Q: What does r2SCAN+rVV10 give for trigonal Zr2STe3 (space group P-3m1)?
A: The V/N is 29.5 Å³/atom.

Task: estimate the WC result for monoclinic GaAl3P2Sb2 (space group Cm) (ε_biax = +3% in the (001) plane, all other strains zero).
Answer: calculated bandgap 0.15 eV

Q: What does PET-OMat-S (machine-learned potential) give for Sr2Bi2S7 (space group Imma)?
A: The V/N is 26.9 Å³/atom.

Q: What does PBEsol give for Li9Mg2ZnO3 (space group P-3m1) (remark: without LO-TO splitting)?
A: The highest phonon wavenumber at q = 0 (without LO–TO splitting) is 458 cm^-1.

Q: What does HSE06 give for orthorhombic Mn2Co3Au3 (space group Pmmm) (using the Mn2Pd3Au3 cell parameters) (remark: doubtful: the cell isn't fully relaxed)?
A: The calculated bandgap is 0.00 eV.

Task: estimate the HSE06+D3 result for monoclinic Ga4TeS3 (space group Pm) (shear strain of +2.25% between the [100] and [010] directions).
Answer: calculated bandgap 2.01 eV

Q: What does GAM give for trigonal W2Mo2CrN5 (space group P3m1) (+1.5% axial strain in the [0001] direction)?
A: The V/N is 10.0 Å³/atom.

Task: estimate the r2SCAN result for monoclinic Ba3Sr3SnPb2Ge3 (space group C2).
Answer: formation energy from the elements -0.72 eV/atom